| crystal | symmetry | method | result |
|---|---|---|---|
| tetragonal copper chromium oxide CuCr<sub>2</sub>O<sub>4</sub> | I4<sub>1</sub>/amd | HSE | electronic contribution to the dielectric constant 5.13; lowest optical phonon frequency ω<sub>opt</sub>(Γ) 97 cm-1; top of the phonon spectrum at Γ with the LO–TO correction applied 704 cm-1; static birefringence Δn(0) 1.388; ω<sub>min</sub> of the polar optical modes 97 cm-1 |
| LaYO2(O2) | Cm | r²SCAN | electronic contribution to the dielectric constant 4.04; lowest optical phonon frequency ω<sub>opt</sub>(Γ) 118 cm-1; top of the phonon spectrum at Γ with the LO–TO correction applied 856 cm-1; mean wavenumber of the polar vibrational modes 251 cm-1 |
| orthorhombic SiTe | Cmc2<sub>1</sub> | r²SCAN | electronic contribution to the dielectric constant 10.67 |
| monoclinic lanthanum gallium niobium oxide La<sub>6</sub>Ga<sub>11</sub>NbO<sub>28</sub> | C2 | r²SCAN | electronic contribution to the dielectric constant 3.92; lowest optical phonon frequency ω<sub>opt</sub>(Γ) 19 cm-1; top of the phonon spectrum at Γ with the LO–TO correction applied 762 cm-1 |